| Formula | Symmetry | System | Functional | Remark | Result |
|---|---|---|---|---|---|
| WIrRh | - | (010) film, about 9 Å thick (on the ordered crystal's own axes) | HSE06 | - | work function 5.16 eV |
| InGa3P3Sb | Pmm2 | neutral In vacancy, 32-atom cell, from the pure elements | TM | doubtful: it includes the strain energy of another functional's geometry | energy of formation 1.28 eV |
| Mn2ZnGa | Fm-3m | (110) surface, 6.2 Å film | r2SCAN | - | surface energy γ 1.28 J m-2 |
| IrAsTe | P21/c | (001)-oriented surface, 6.2-Å-thick slab | r2SCAN | - | avg. NN distance rNN 2.465 angstrom; distance between the top and bottom atomic planes of the slab 4.197 angstrom; shortest interatomic distance d_min 2.381 angstrom |
| AlIr2Mo | P4/mmm | (110)-oriented surface, 4.0-Å-thick slab | HISS | - | electronic density of states near the Fermi level (within about 0.2 eV) 0.546 states/eV per atom |
| Au3In5Sn | Imm2 | (100) surface, 9.2 Å film | HSE06 | - | calculated band gap 0.00 eV |
| Cu2Pt | - | thin (001)-oriented layer, ≈11 Å thick, Cu → Ni substitution at the outermost Cu sites | PBEsol | - | electronic density of states near the Fermi level (within about 0.2 eV) 1.198 states/eV per atom; spin polarisation near the Fermi level -54.10 %; largest local magnetic moment (spin contribution) 0.570 μB |
| ZnPd9Zr2 | P4/mmm | point defect Ti_Zr, 1 in every 4 substituted | LDA | doubtful: it includes the strain energy of another functional's geometry | substitutional energy 0.75 eV |